## Al3As2Sb (P3m1), -1% biaxial strain in the (0001) plane
LDA results
volume: 24 Å³ per atom

## PbO, free-standing 2D crystal, +0.5% biaxial strain in its plane
PW91 results
ionization energy: 4.9 eV